Formula	Symmetry	Method	Net magnetic moment [μB per atom]
orthorhombic Ni2CuCa3N3	No. 66	r2SCAN	0.0
orthorhombic Ti2CaO4	No. 63	r2SCAN+U	0.0
cubic cupric oxide	No. 221	r2SCAN+U	0.0
monoclinic CrYLaO6	No. 13	r2SCAN	0.0
La2ScN3	Pnma	r2SCAN	0.0
tetragonal LiCsCl2	No. 129	r2SCAN0	0.0
trigonal V2In4Fe8CaO24	No. 164	r2SCANh	0.0
hexagonal WNb7Ti2Te4Se12	No. 187	r2SCAN	0.0
orthorhombic Au3Mn2Si	No. 63	r2SCAN	0.0
triclinic Mo2ZrO5	No. 2	r2SCAN	0.0
rhombohedral barium fluorosilicate	No. 166	r2SCAN+rVV10	0.0
tetragonal Au2Cu2O3	No. 141	r2SCAN+rVV10	0.0